First-principles data

We ran PBE+D3 on LiH4GaO4 (space group P2/m) and found that its calculated minimum direct band gap is 3.249 eV.
We ran vdW-DF-C09 on L12 scandium trialuminide and found that its near-Fermi-level density of states (DOS, window half-width ≈ 0.2 eV) is 0.317 states/eV per atom and its average band velocity magnitude at EF is 7.363 10⁵ m/s.
We ran PET-MAD-S 1.6 (machine-learned potential) on Ni2Ge (dinickel germanide) (space group P6_3/mmc) (+2% biaxial strain in (0001), no Poisson relaxation) and found that its energy difference ΔE with respect to the unstrained lattice is 13.40 meV atom⁻¹ and its half-trace of the in-plane stress tensor (compression negative) is 8.826 GPa.
We ran PBE+D3(BJ) on HfZrS3Se (space group P3m1) and found that its second-order elastic constant C13 is 9.03 GPa, its second-order elastic constant C33 is 45.33 GPa and its second-order elastic constant C44 is 12.84 GPa.
We ran PET-OMAD-S (machine-learned potential) on YSc4In2N7 (space group R3m) and found that its lowest ω_opt(Γ) (< 0 if imaginary) is 67.88 cm^-1.
We ran DFT (PBE) on BaMgSe2 (space group R-3m) (pressurized to 2 GPa) and found that its volume per atom is 27.3 Å3/atom.
When Mg3As2 (magnesium arsenide) (space group Pn-3m) (+2.4% biaxial strain in (001), no Poisson relaxation) is calculated with DFT (PBEsol), the lowest ω_opt(Γ) (< 0 if imaginary) is -42.62 cm^-1.
When MnNiAs2 (space group P-3m1) is calculated with DFT (PBE) (remark: not the ground state), the volume per atom is 15.0 Å3/atom.
We ran PET-OMat-S+D3(BJ) (machine-learned potential) on GaNbO4 (gallium niobate) (space group Cmmm) (under biaxial strain of +1.5% in the (001) plane) and found that its energy difference ΔE with respect to the unstrained lattice is 5.298 meV atom⁻¹ and its half-trace of the in-plane stress tensor (compression negative) is 4.866 GPa.
When PtPd2NiSi4 (space group Pm) (under biaxial strain of -1% in the (010) plane) is calculated with DFT (PBEsol), the a is 5.386 Å, the cell length b is 3.512 Å, the unit-cell parameter c is 5.876 Å, the calculated density is 8.650 g/cm^3, the mean nearest-neighbor separation is 2.368 Å and the shortest Ni–X distance (X in the first shell) is 2.340 Å.
When SrAl2HfO6 (space group R32) (pressurized to 8 GPa) is calculated with DFT-LDA (remark: doubtful), the directionally averaged hole effective mass (harmonic mean) is 1.125 mₑ.
We ran DFT (PBEsol) on La3Ti2AlO9 (space group P4/mmm) (-1% biaxial strain in the (100) plane) and found that its volume per atom is 11.4 Å3/atom.
When Ta2WAl9 (space group Fmmm) is calculated with WC, the near-Fermi-level density of states (DOS, window half-width ≈ 0.4 eV) is 0.291 states/eV per atom.
When Cd2BeS2Se (space group Imm2) is calculated with DFT (PBE), the volume per atom is 22.8 Å3/atom.
We ran SevenNet-l3i5 (machine-learned potential) on LiScNbS4 (space group P2/m) and found that its volume per atom is 19.5 Å3/atom.
When GeSi2 (space group C2/m) (+3% biaxial strain in (001), no Poisson relaxation) is calculated with Tersoff (force field), the energy difference ΔE with respect to the unstrained lattice is 23.64 meV atom⁻¹ and the half-trace of the in-plane stress tensor (compression negative) is 5.676 GPa.